Simulation summary

| crystal | symmetry | theory | result |
|---|---|---|---|
| Y6Ir5Ga7 | P63/mcm | r2SCAN meta-GGA | n(Y 4d) per atom summed over filled states 2.1; centre of gravity of the occupied Y 4d states with respect to the Fermi energy -2.47 eV; n(Ir 5d) per atom summed over filled states 8.0; centre of gravity of the occupied Ir 5d states with respect to the Fermi energy -2.73 eV; n(Ga 4s) per atom summed over filled states 1.0; centre of gravity of the occupied Ga 4s states with respect to the Fermi energy -6.99 eV |
| Fe-Zn compound Fe₄Zn | Fmmm, #69 | r2SCAN meta-GGA | n(Fe 3d) per atom summed over filled states 6.8; centre of gravity of the occupied Fe 3d states with respect to the Fermi energy -2.44 eV; n(Zn 3d) per atom summed over filled states 10; centre of gravity of the occupied Zn 3d states with respect to the Fermi energy -7.79 eV |
| Pd-Al-Sn compound Pd₈Al₂Sn | Immm, #71 | r2SCAN meta-GGA | n(Sn 5p) per atom summed over filled states 2.4; centre of gravity of the occupied Sn 5p states with respect to the Fermi energy -4.25 eV |
| Y-Au-Sn compound Y₂Au₂Sn | P4/mbm, #127 | r2SCAN meta-GGA | n(Sn 5p) per atom summed over filled states 3.0; centre of gravity of the occupied Sn 5p states with respect to the Fermi energy -2.68 eV |
| KMgSb | P4/nmm | r²SCAN+rVV10 | n(K 3p) per atom summed over filled states 6.0; centre of gravity of the occupied K 3p states with respect to the top of the valence band -14.54 eV; n(Sb 5s) per atom summed over filled states 1.8; centre of gravity of the occupied Sb 5s states with respect to the top of the valence band -8.42 eV; n(Sb 5p) per atom summed over filled states 4.9; centre of gravity of the occupied Sb 5p states with respect to the top of the valence band -1.46 eV |
| Hf-Ta-Nb compound HfTaNb₃ | Cmcm, #63 | r2SCAN meta-GGA | n(Hf 5d) per atom summed over filled states 3.0; centre of gravity of the occupied Hf 5d states with respect to the Fermi energy -1.58 eV; n(Ta 5d) per atom summed over filled states 3.9; centre of gravity of the occupied Ta 5d states with respect to the Fermi energy -1.69 eV; n(Nb 4d) per atom summed over filled states 4.3; centre of gravity of the occupied Nb 4d states with respect to the Fermi energy -1.58 eV |
| Y-Pt-Cu-In compound YPtCuIn | F-43m, #216 | r2SCAN meta-GGA | n(Y 4d) per atom summed over filled states 2.3; centre of gravity of the occupied Y 4d states with respect to the Fermi energy -2.80 eV; n(Pt 5d) per atom summed over filled states 9.0; centre of gravity of the occupied Pt 5d states with respect to the Fermi energy -3.28 eV; n(Cu 3d) per atom summed over filled states 9.7; centre of gravity of the occupied Cu 3d states with respect to the Fermi energy -3.01 eV |
| Cu-Au-Zn compound Cu₅Au₄Zn | C2/m, #12 | r2SCAN meta-GGA | n(Cu 3d) per atom summed over filled states 9.8; centre of gravity of the occupied Cu 3d states with respect to the Fermi energy -2.69 eV; n(Au 5d) per atom summed over filled states 9.7; centre of gravity of the occupied Au 5d states with respect to the Fermi energy -5.09 eV; n(Zn 3d) per atom summed over filled states 10; centre of gravity of the occupied Zn 3d states with respect to the Fermi energy -7.82 eV |